{"formula": "tetragonal AlCuNiZn", "sg": "P4mm, #99", "case": "neutral Cu_Zn, 32-atom supercell", "xc": "DFT-r2SCAN", "electronic density of states near the Fermi level (within about 0.4 eV) [states/eV per atom]": 0.347}